Calculated properties

Task: estimate the transition-state theory on r2SCAN+rVV10 result for the reaction O-H* + AlMe2(OiPr) → O-AlMe2* + iPrOH (AlMe2(OiPr) = isopropoxodimethylaluminium) at a full inhibitor layer of acetic acid (bound by AcOH + OH* → C2H3O2* + H2O; 3.4 per nm²) on OH-terminated amorphous SiO<sub>2</sub> (4.1 OH nm⁻²) (surface cell area 1.45 nm², p = 10 Pa) (remark: not checked against measurements; one patch of a glass that a learned potential made; the slab has a lower form; with estimated vibrations).
Answer: log10 of the rate constant of desorption of the gaseous product in s⁻¹ (250 °C) 12.9 and log10 of the reaction probability per collision (250 °C) -3.2